{"compound": "AgSn2InTe4", "space_group": "P2/m", "method": "rMS-RPBEl", "remark": "doubtful: it includes the strain energy of another functional's geometry", "formation energy [eV/atom]": -0.2}
{"compound": "Zr2TaS5Te", "space_group": "No. 8", "system": "+1% equibiaxial strain in (001)", "method": "vdW-DF2", "density of states within about 0.2 eV of the Fermi level [states/eV per atom]": 0.435}
{"compound": "Pb3GeO8", "space_group": "No. 3", "system": "-3% equibiaxial strain in (001)", "method": "PBEsol", "energy relative to the unstrained cell [meV/atom]": 16.96, "mean in-plane stress, positive in tension [GPa]": -7.222}
{"compound": "HfZr2TiN2", "space_group": "No. 6", "method": "SevenNet-l3i5 (machine-learned potential)", "remark": "without LO-TO splitting", "highest zone-center phonon [cm-1]": 489}